Crystal  Space group  Case  Method  Calculated largest Eg near the Fermi energy [eV]  Calculated energy gap between occupied and unoccupied states [eV]  experiment
tetragonal strontium tungstate  -  N substituting for O, dopant: N, 12.5%  r2SCAN  2.619  1.110  -
Mg7ZnO8  Cmmm, no. 65  Au substituting for Mg (site 3 of 3), dopant: Au, 14.3%  r2SCAN  0.580  0.000  -
MgY2Te4  P-6m2, no. 187  -  PBE0  2.521  2.521  -
SiC  P63mc  neutral Si-on-C antisite (site 1 of 2), under +3.6% of biaxial strain in the (0001) plane, 32-atom cell  mBJ  1.678  1.678  undoped SiC (4H, P63mc): band gap 3.3 eV